Sc2PtZn [P4/mmm] by DFT (r2SCAN) → reflectance (450 nm) 37 %, reflectance (550 nm) 47 %, reflectance (633 nm) 56 %, reflectance (650 nm) 57 %
In12Sn6Bi [R-3m] by DFT (r2SCAN) → reflectance (450 nm) 80 %, reflectance (550 nm) 80 %, reflectance (633 nm) 82 %, reflectance (650 nm) 82 %
Y6Rh2AuTe3 [C2/m] by r²SCAN+rVV10 → reflectance (450 nm) 36 %, reflectance (550 nm) 33 %, reflectance (633 nm) 28 %, reflectance (650 nm) 29 %
ScRhP [P-62m] by DFT (r2SCAN) → reflectance (450 nm) 45 %, reflectance (550 nm) 43 %, reflectance (633 nm) 45 %, reflectance (650 nm) 46 %
HfZn11Al [C2/m] by DFT (r2SCAN) → reflectance (450 nm) 69 %, reflectance (550 nm) 64 %, reflectance (633 nm) 63 %, reflectance (650 nm) 63 %
Sc2MgZrN [P4/mmm] by DFT (r2SCAN) → reflectance (450 nm) 45 %, reflectance (550 nm) 46 %, reflectance (633 nm) 47 %, reflectance (650 nm) 48 %
Zr2IrGa [P21/m] by DFT (r2SCAN) → reflectance (450 nm) 47 %, reflectance (550 nm) 50 %, reflectance (633 nm) 53 %, reflectance (650 nm) 53 %
ScTi2Pd8 [C2/m] by DFT (r2SCAN) → reflectance (450 nm) 54 %, reflectance (550 nm) 54 %, reflectance (633 nm) 55 %, reflectance (650 nm) 55 %
LuPd5As [P4/mmm] by DFT (r2SCAN) → reflectance (450 nm) 50 %, reflectance (550 nm) 63 %, reflectance (633 nm) 62 %, reflectance (650 nm) 62 %
Ba2Zn4In3Sn [P-4m2] by DFT (r2SCAN) → reflectance (450 nm) 56 %, reflectance (550 nm) 54 %, reflectance (633 nm) 56 %, reflectance (650 nm) 56 %
ScZr2Te4 [C2/m] by r²SCAN+rVV10 → reflectance (450 nm) 33 %, reflectance (550 nm) 34 %, reflectance (633 nm) 31 %, reflectance (650 nm) 30 %
TiTaGeC [P-6m2] by DFT (r2SCAN) → reflectance (450 nm) 45 %, reflectance (550 nm) 47 %, reflectance (633 nm) 49 %, reflectance (650 nm) 50 %
HfPd5In2 [I4/mmm] by DFT (r2SCAN) → reflectance (450 nm) 60 %, reflectance (550 nm) 54 %, reflectance (633 nm) 50 %, reflectance (650 nm) 50 %
SrPt2In2 [C2/m] by DFT (r2SCAN) → reflectance (450 nm) 50 %, reflectance (550 nm) 62 %, reflectance (633 nm) 64 %, reflectance (650 nm) 65 %
Sc2CoCu [P4/mmm] by DFT (r2SCAN) → reflectance (450 nm) 42 %, reflectance (550 nm) 43 %, reflectance (633 nm) 47 %, reflectance (650 nm) 48 %
SrAu4Ga2Al [R-3m] by DFT (r2SCAN) → reflectance (450 nm) 66 %, reflectance (550 nm) 67 %, reflectance (633 nm) 65 %, reflectance (650 nm) 66 %